DFT results

Crystal  Theory  Remark  Result
V<sub>2</sub>GaC (0001) [P6<sub>3</sub>/mmc] on a RbLuSe<sub>2</sub> (10-14) [R-3m] substrate  r2SCAN+rVV10  -  shortest interfacial contact distance 2.52 Å; interfacial dipole shift 2.66 eV
TaIr/InAs (001)  r2SCAN with HSE06 band edges  this method failed its lab check  Schottky barrier height for electrons -0.38 eV; Schottky barrier height for holes 0.63 eV
amorphous SiO2/largely crystalline HfO2 with an oxide layer of 75% Mo and 25% Gd  r2SCAN with HSE06's opening  a learned potential made the glass; 4f levels left out  calculated E<sub>g</sub>(slab) 3.170 eV
Au/O-terminated diamond (110)  r2SCAN with HSE06 band edges  this method failed its lab check  Schottky barrier height for electrons 2.05 eV; Schottky barrier height for holes 3.24 eV